{"compound": "langasite-type Ba3Co3(TeO6)(PO4)2", "method": "r2SCAN+U and HSE06", "longitudinal piezoelectric e constant maximised over direction [C/m2]": 0.43, "maximum longitudinal piezoelectric strain coefficient [pC/N]": 8.9, "largest shear piezoelectric modulus d [pC/N]": 18.0, "hydrostatic d coefficient magnitude [pC/N]": 0.0, "largest longitudinal open-circuit electric field per unit uniaxial stress [mV m/N]": 94.5, "highest thickness coupling coefficient k_t² [%]": 2.0}
{"compound": "HgGa4P4Se", "space_group": "R3m, no. 160", "method": "r2SCAN meta-GGA", "closest Ga–P contact distance [Å]": 2.36, "closest Ga–Se contact distance [Å]": 2.41, "closest Hg–P contact distance [Å]": 2.43}
{"compound": "ordered InAs0.5P0.5", "space_group": "I-42d, no. 122", "method": "HSE06 + SOC", "intrinsic σ/τ along the a axis at 600 K [×10¹⁸ per Ω m s]": 0.00065, "intrinsic σ/τ along the a axis at 900 K [×10¹⁸ per Ω m s]": 0.021, "intrinsic electrical conductivity in the c direction divided by the relaxation time at 600 K [×10¹⁸ per Ω m s]": 0.00065, "intrinsic electrical conductivity in the c direction divided by the relaxation time at 900 K [×10¹⁸ per Ω m s]": 0.021}
{"compound": "Ti2TeSe6", "space_group": "C2/m", "method": "r2SCAN + SOC", "remark": "The undoped crystal's own electrons and holes change the coefficient by 10 μV/K or more up to 10¹⁹ per cm³ at 300 K, up to 10²⁰ at 600 K and up to 10²⁰ at 900 K, and the second set's often at heavier doping and lower temperature too. Those values hang on the gap, and on giving electrons and holes the same relaxation time. r2SCAN usually makes a gap too narrow. HSE06 gives these bands a gap of 0.38 eV", "Seebeck coefficient S (undoped, DOS scattering, 300 K) [μV K⁻¹]": 108, "Seebeck coefficient S (undoped, DOS scattering, 600 K) [μV K⁻¹]": 88, "Seebeck coefficient S (undoped, DOS scattering, 900 K) [μV K⁻¹]": 73}
{"compound": "CrO3", "space_group": "Ama2", "method": "r2SCAN+rVV10 and r2SCAN", "conduction-band Fröhlich electron–phonon coupling constant": 2.73, "Fröhlich polaron coupling constant for holes": 2.02, "h⁺ polaron binding energy [meV]": 199, "hole polaron effective mass [m0]": 4.6, "average ħω_LO [meV]": 94}
{"compound": "MgInGaTe4", "space_group": "I-4, no. 82", "system": "at 600 K", "method": "r2SCAN+rVV10", "Λ_median of heat-carrying phonons [nm]": 33, "κ-weighted median phonon speed [km s⁻¹]": 1.6, "median lifetime of the phonons responsible for heat conduction [ps]": 19}
{"compound": "CaTiF5", "space_group": "C2/c, no. 15", "method": "r2SCAN+U and HSE06", "static εr": 6.6}
{"compound": "LiCuO", "space_group": "I4/mmm", "method": "r2SCAN + SOC", "remark": "The undoped crystal's own electrons and holes change the coefficient by 10 μV/K or more up to 10¹⁸ per cm³ at 900 K, and the second set's often at heavier doping and lower temperature too. Those values hang on the gap, and on giving electrons and holes the same relaxation time. r2SCAN usually makes a gap too narrow. HSE06 gives these bands a gap of 2.29 eV", "intrinsic carrier conc. (T = 900 K) [per cm³]": 2.7e+16}
{"compound": "ZnP2S6", "space_group": "C2/c, no. 15", "method": "r2SCAN meta-GGA", "average on-site harmonic force constant for zinc [N/m]": 95, "average on-site harmonic force constant for phosphorus [N/m]": 348, "average on-site harmonic force constant for sulfur [N/m]": 160}
{"compound": "Sm3NiAlS7", "space_group": "P63, no. 173", "system": "at 300 K", "method": "r2SCAN meta-GGA", "κL ∥ a (within one 100 nm grain) [W m-1 K-1]": 1.0, "lattice thermal conductivity along the b axis within a single 100 nm grain [W m-1 K-1]": 1.0, "c-axis lattice thermal conductivity of a single 100 nm grain [W m-1 K-1]": 1.7}
{"compound": "AgZnAl2", "space_group": "R-3m, no. 166", "method": "r2SCAN meta-GGA", "superconducting transition temperature for μ* = 0.10 [K]": 0.63, "superconducting transition temperature for μ* = 0.16 [K]": 0.00}
{"compound": "Li8PtO6", "space_group": "R-3, no. 148", "method": "r2SCAN meta-GGA", "rms atomic displacement of lithium per Cartesian direction at 0 K [Å]": 0.080, "rms atomic displacement of platinum per Cartesian direction at 0 K [Å]": 0.025, "rms atomic displacement of oxygen per Cartesian direction at 0 K [Å]": 0.055}
{"compound": "Ca6GaN5", "space_group": "P63/mcm, no. 193", "method": "r2SCAN meta-GGA", "percentage change in lattice constant a for a volume change of 1%": 0.32, "percentage lattice strain Δc/c at 1% volume dilatation": 0.35}
{"compound": "BaAl2Te4", "space_group": "P4/nbm, no. 125", "system": "holes", "method": "HSE06 + SOC", "(S²σ/τ)_max at T = 300 K subject to abs(S) ≥ 100 μV/K [×10¹⁰ W/(m K² s)]": 7.3}
{"compound": "In2ZrS3", "space_group": "P21/m, no. 11", "method": "r2SCAN+rVV10", "average In vibrational frequency ωav [cm⁻¹]": 60, "average Zr vibrational frequency ωav [cm⁻¹]": 152, "average S vibrational frequency ωav [cm⁻¹]": 222}
{"compound": "Mg(VO)2(PO4)2", "space_group": "C2/m, no. 12", "method": "r2SCAN+U", "gravimetric heat capacity at constant volume (298 K) [J/g·K]": 0.695}
{"compound": "AgScTe2", "space_group": "P-3m1, no. 164", "system": "holes", "method": "HSE06 + SOC", "thermopower at 600 K for a doping level of 1e+18 cm⁻³ [μV K⁻¹]": 367, "thermopower at 600 K for a doping level of 1e+19 cm⁻³ [μV K⁻¹]": 205, "thermopower at 600 K for a doping level of 1e+20 cm⁻³ [μV K⁻¹]": 81}
{"compound": "BaZn5", "space_group": "Cmcm, no. 63", "method": "r2SCAN meta-GGA", "phonon cutoff frequency [cm⁻¹]": 237, "phonon band centre [cm⁻¹]": 122, "Debye temperature ΘD based on the mean phonon frequency ⟨ω⟩ [K]": 234, "maximum phonon gap [cm⁻¹]": 0, "vibrational zero-point energy [meV per atom]": 22.7, "gravimetric heat capacity at constant volume (298 K) [J/g·K]": 0.312}
{"compound": "B2 NiGa", "space_group": "Pm-3m, no. 221", "method": "r2SCAN meta-GGA", "electrical resistivity at 300 K [μΩ·cm]": 10.0}
{"compound": "BeCdSi2As4", "space_group": "I-4", "method": "HSE06 + SOC", "Seebeck coefficient S (undoped, DOS scattering, 900 K) [μV K⁻¹]": 271}
{"compound": "AgCrF6", "space_group": "P-1, no. 2", "method": "HSE06 hybrid DFT", "clamped-ion dielectric permittivity ε(∞)": 3.14, "refraction index": 1.77, "Δn": 0.221, "sub-gap reflectivity R": 0.077, "electronic part of the polarisability (αel) [Å³ per formula unit]": 10.2}
{"compound": "MgZnSeS", "space_group": "R3m", "method": "r2SCAN meta-GGA", "percentage change in lattice constant a for a volume change of 1%": 0.33, "percentage lattice strain Δc/c at 1% volume dilatation": 0.34}
{"compound": "Ag2MgSnS4", "space_group": "P-42m, no. 111", "method": "HSE06 + SOC", "Seebeck coefficient S (undoped, DOS scattering, 900 K) [μV K⁻¹]": -865}
{"compound": "TiNb3O6", "space_group": "R-3, no. 148", "method": "r2SCAN+U", "mean atomic volume [A^3/atom]": 13.1}